Calculations on Cs2AgPbBrCl5 (I4) with r2SCAN yield a V/N of 31.6 A^3/atom.

With PBEsol, we obtain for Rh3Co4 (Imm2) a V/N of 11.9 A^3/atom.

Calculations on Ru6Al4SiGe (C2/m) with r2SCAN yield a V/N of 13.1 A^3/atom.

With mBEEF, we obtain for Ag6SnBi (P4/mmm) a V/N of 19.5 A^3/atom.